DFT results

[HISS] oxygen vacancy in amorphous indium–titanium oxide (In:Ti atomic ratio 5:1) (remark: a learned potential made the glass; not checked against measurements; single trapped electrons weren't searched, and may be lower in hybrids; leaves out sites that trap nothing; some of its traps are shallow in r2SCAN, and may ionise in a larger cell): standard deviation over sites of the transition level (+2/0) = 0.36 eV, standard deviation over sites of the transition level (+2/0, after any downhill hop at each charge) = 0.32 eV, standard deviation over sites of the transition level (+2/0, with both charges kept at one site) = 0.43 eV
[hybrid DFT (HSE06)] oxygen vacancy in amorphous indium–silicon oxide (In:Si atomic ratio 14:1) (remark: a learned potential made the glass; not checked against measurements; the RPA puts such levels lower in energy; leaves out sites that trap nothing; some of its traps are shallow in r2SCAN, and may ionise in a larger cell): standard deviation over sites of the transition level (+2/0) = 0.47 eV, standard deviation over sites of the transition level (+2/0, after any downhill hop at each charge) = 0.33 eV, standard deviation over sites of the transition level (+2/0, with both charges kept at one site) = 0.31 eV
[DFT (r2SCAN)] O vacancy with one H inside, in amorphous InSiO (cation ratio In:Si = 5:1) (remark: a learned potential made the glass; not checked against measurements; the RPA puts such levels lower in energy; some of its traps are shallow in r2SCAN, and may ionise in a larger cell; leaves out sites that trap nothing; at some sites another trap is over 1 eV lower): standard deviation over sites of the transition level (+1/-1) = 0.35 eV, standard deviation over sites of the transition level (+1/-1, after any downhill hop at each charge) = 0.34 eV
[hybrid DFT (HSE06)] oxygen vacancy in 1:2:4 amorphous Ga-Sn-Zn oxide (Ga:Sn:Zn cation ratio) (remark: a learned potential made the glass; not checked against measurements; the RPA puts such levels lower in energy; some of its traps are shallow in r2SCAN, and may ionise in a larger cell): standard deviation over sites of the transition level (+2/0) = 0.55 eV, standard deviation over sites of the transition level (+2/0, after any downhill hop at each charge) = 0.43 eV, standard deviation over sites of the transition level (+2/0, with both charges kept at one site) = 0.30 eV
[HSE06 (relaxed in HSE06)] O vacancy occupied by two H in amorphous Ga-Zn oxide with Ga:Zn = 1:5 (remark: a learned potential made the glass; not checked against measurements; the RPA puts such levels lower in energy): standard deviation over sites of the transition level (+2/0) = 0.32 eV, standard deviation over sites of the transition level (+2/0, after any downhill hop at each charge) = 0.32 eV
[hybrid DFT (HSE06)] substitutional chlorine impurity (Cl_O) in an amorphous oxide of In and Zn in the atomic ratio 2:1 (remark: a learned potential made the glass; not checked against measurements; some sites trap no further electrons; some of its traps are shallow in r2SCAN, and may ionise in a larger cell): standard deviation over sites of the transition level (+1/-1) = 0.38 eV
[HSE06 (relaxed in HSE06)] substitutional nitrogen impurity (N_O) in an amorphous oxide of Ga and Zn in the atomic ratio 1:2 (remark: a learned potential made the glass; not checked against measurements, and a related check on crystals missed): standard deviation over sites of the transition level (+1/-1) = 0.26 eV, standard deviation over sites of the transition level (+1/0) = 0.42 eV, standard deviation over sites of the transition level (0/-1) = 0.32 eV, standard deviation over sites of the transition level above valence band (+1/-1) = 0.29 eV, standard deviation over sites of the transition level above valence band (+1/0) = 0.43 eV, standard deviation over sites of the transition level above valence band (0/-1) = 0.35 eV